According to PBEsol on r2SCAN geometries, Ti substituting for W in amorphous W50Si20N30 (averaged over sites) (remark: not checked against measurements; a learned potential made the glass; some hops don't start from their lowest state; some hops end in hardly any well; sites were chosen for an easy hop of the host's atom) has a migration energy for exchange with a neighbouring W vacancy of 1.10 eV.
At the PBEsol on r2SCAN geometries level, B substituting for W in amorphous WSi2 (averaged over sites) (remark: not checked against measurements; a learned potential made the glass; sites were chosen for an easy hop of the host's atom) shows a migration energy for exchange with a neighbouring W vacancy of 1.06 eV.
At the RPBE on r2SCAN geometries level, Ga substituting for W in amorphous W4N (averaged over sites) (remark: not checked against measurements; a learned potential made the glass; some hops end in hardly any well; sites were chosen for an easy hop of the host's atom) shows a migration energy for exchange with a neighbouring W vacancy of 0.33 eV and a ΔEa vs W self-diffusion, vacancy hop (barrier difference − binding) of -0.74 eV.